Simulation summary

We ran transition-state theory on rev-vdW-DF2//r2SCAN+rVV10 on the reaction O-H* + O-SiH3* → (O)2SiH2* + H2 (later ligand exchange; following O-H* + SiH3(NiPr2) → O-SiH3* + HNiPr2; the grafted Si is bonded to one O of the surface) on (101)-oriented alpha-cristobalite SiO2 with a silanol number of 4.9 OH/nm2 (all single silanols) (simulation cell of area 1.63 nm²) (remark: r2SCAN+rVV10 missed its lab check on barriers) and found that its log₁₀(k/s⁻¹) for barrier crossing at 100 °C is -9.0, its log₁₀(k/s⁻¹) for barrier crossing at 200 °C is -4.8, its log₁₀(k/s⁻¹) for barrier crossing at 300 °C is -2.0 and its log₁₀(k/s⁻¹) for barrier crossing at 400 °C is 0.0.